Computed values

r2SCAN shifted to the HSE06 gap predicts that cubic potassium lithium copper fluoride K₄LiCu₃F₁₂ (#229) has an index of refraction at 589 nm of 0.82.
r2SCAN+rVV10 shifted to the HSE06 gap gives monoclinic C₁₇H₁₆N₄ (#7) an index of refraction at 589 nm of 3.08.
r2SCAN+U shifted to the HSE06 gap gives orthorhombic sodium cerium chloride Na₂Ce₂Cl₇ (#44) an index of refraction at 589 nm of 1.51.
r2SCAN+U shifted to the HSE06 gap predicts that monoclinic lithium titanium vanadium oxide Li₃Ti₃VO₈ (#12) has an index of refraction at 589 nm of 2.00.
r2SCAN+rVV10 shifted to the HSE06 gap gives rhombohedral potassium cerium zirconium sulfide K₃Ce₃ZrS₈ (#166) an ordinary index n_o at 589 nm (E ⊥ c) of 2.18 and a real part of the refractive index for E ∥ c at 589 nm of 1.99.
r2SCAN shifted to the HSE06 gap predicts that Ba6Ge2N (P21/c) has a b-axis refractive index at 589 nm of 3.12, a refractive index n at 6° from [100] (λ = 589 nm) of 2.95 and a refractive index (589 nm, nearly ⊥ ab plane) of 3.32.
r2SCAN+rVV10 shifted to the HSE06 gap gives tetragonal OsOCl₃ (#136) an index of refraction at 589 nm of 5.75.
r2SCAN+rVV10 shifted to the HSE06 gap gives Ag2TcBr4F2 (P-1) a refractive index n at 51° from [010] (λ = 589 nm) of 2.14, a RI at 589 nm (almost normal to the bc plane) of 2.53 and a n(589 nm) at 36° from c of 2.54.